Simulation summary

Calculations on diffusion of the Ge interstitial or interstitialcy along the Σ5 (001) twist grain boundary in diamond-cubic Si (charge 0) with r2SCAN (remark: not checked against measurements) yield an E_seg vs. the same defect in bulk Si (negative = bound) of -1.75 eV.